Computed values

Fe2Si (P-3m1), +2.25% shear strain between [0001] and [11-20] by HSE06 hybrid DFT (remark: doubtful) => ΔE vs. the undeformed cell -4.610 meV per atom, shear stress σs -4.028 GPa
ScGe2 (Cmcm), -1% biaxial strain in the (001) plane by HSE12s (remark: without LO-TO splitting) => top zone-centre optical mode 288 cm^-1
Al6As5Sb (P-4m2), at 2 GPa by r2SCANh => calculated band-gap energy 1.8 eV
ordered GaTe0.75Se0.25 (P3m1) by GLLB-SC (remark: doubtful) => me* 0.16 mₑ
Zn4PdNi3As4 (P-43m) by MACE-MPA-0 (machine-learned potential) => atomic volume 16 A^3/atom
InZnCoHf (Imm2) by PET-OMat-S (machine-learned potential) => atomic volume 16 A^3/atom
Sn2Ag2Sr (I4/mmm) by TM => N(E) within ~0.2 eV of EF 0.340 states/eV per atom
La2Zn (P4/mmm) by HSE06 hybrid DFT => C33 44.00 GPa, C44 28.40 GPa, νH 0.231, polycrystalline P-wave velocity 3.210 km s⁻¹, vt (polycrystal) 1.899 km s⁻¹, Debye characteristic temperature from elastic data 199.4 K
Sr4Te3 (R-3m), +1% uniaxial strain along [11-20] by r2SCAN meta-GGA => ΔE vs. the undeformed cell 0.477 meV per atom, uniaxial tensile stress (negative in compression) 0.372 GPa
wurtzite BeO (P63mc) by r2SCAN meta-GGA => C44 146.8 GPa, νH 0.202, polycrystalline P-wave velocity 12.08 km s⁻¹, vt (polycrystal) 7.384 km s⁻¹, Debye characteristic temperature from elastic data 1276 K; vs experimental value: C44 153 GPa (bromellite), Poisson's ratio 0.25 (ceramic, rough typical value), longitudinal speed of sound 11910 m/s (porosity 0.006), transverse speed of sound 7.279 km/s (wurtzite, 298 K, Hill average of single-crystal elastic constants, ultrasonic pulse), Debye temperature 1173 K
SnZr (P4/mmm) by r2SCAN meta-GGA => product of resistivity and electron mean free path along the c direction 18.81 10⁻¹⁶ Ω m²
AlHfTi6 (P-6m2), +1% biaxial strain in the (0001) plane by HSE06 hybrid DFT => lowest Γ-point phonon frequency excluding acoustic modes (imaginary reported as negative) -66.66 cm^-1